| Compound | Space group | Theory | Result |
|---|---|---|---|
| ordered Ta0.75Nb0.25Se2 | R3m, rhombohedral | vdW-DF3-opt2 | density of states within about 0.4 eV of the Fermi energy 0.661 states/eV per atom |
| CsCl-type AuMg | - | LDA | density of states within about 0.4 eV of the Fermi energy 0.277 states/eV per atom |
| Ir10CoNi | I4/mmm, tetragonal | LAK | density of states within about 0.4 eV of the Fermi energy 0.858 states/eV per atom; spin polarization near EF 1.76 %; largest on-site spin moment 2.264 μ_B |
| SnGe2C | Pmm2, orthorhombic | WC | density of states within about 0.4 eV of the Fermi energy 0.293 states/eV per atom |
| CaRuP | P4/nmm, tetragonal | optB88-vdW | density of states within about 0.4 eV of the Fermi energy 0.586 states/eV per atom |
| Mg2CdZn3Te6 | P3m1, trigonal | r²SCAN | density of states within about 0.4 eV of the Fermi energy 0.329 states/eV per atom |
| Hf4Se4Te3S | P3m1, trigonal | LDA | density of states within about 0.4 eV of the Fermi energy 0.183 states/eV per atom |
| Ca2Pt2Cd | C2/m, monoclinic | optB86b-vdW | density of states within about 0.4 eV of the Fermi energy 0.412 states/eV per atom |
| Zr8LiPdAg2 | I4/mmm | LDA | density of states within about 0.4 eV of the Fermi energy 0.787 states/eV per atom |
| Ge3Sb2SeTe5 | R3m | LDA | density of states within about 0.4 eV of the Fermi energy 0.298 states/eV per atom |
| KNaN2Cl | C2/m, monoclinic | HSE12s | density of states within about 0.4 eV of the Fermi energy 0.329 states/eV per atom; enthalpy of mixing ΔH_mix from the C2/m end members K2N2Cl and Na2N2Cl 18.93 meV per atom |
| Ta4HfNb3C4 | P1, triclinic | HSE06 | density of states within about 0.4 eV of the Fermi energy 0.272 states/eV per atom; enthalpy of mixing ΔH_mix from the C2/m end members TaNbC and TaHfC -1.050 meV per atom |
| InGeGaSe3 | Fmm2, orthorhombic | WC | density of states within about 0.4 eV of the Fermi energy 0.314 states/eV per atom |
| Sr2Bi3 | C2/m, monoclinic | PBEsol | density of states within about 0.4 eV of the Fermi energy 0.420 states/eV per atom; ω_max(Γ) of the simulation cell 127.1 cm^-1 |
| V2Pd5Pt | I4/mmm, tetragonal | WC | density of states within about 0.4 eV of the Fermi energy 1.044 states/eV per atom; spin polarization near EF 73.00 %; largest on-site spin moment 1.329 μ_B |
| Sc2MnFeAu8 | I4/mmm, tetragonal | LDA (VWN) | density of states within about 0.4 eV of the Fermi energy 0.562 states/eV per atom; spin polarization near EF -32.09 %; largest on-site spin moment 3.924 μ_B |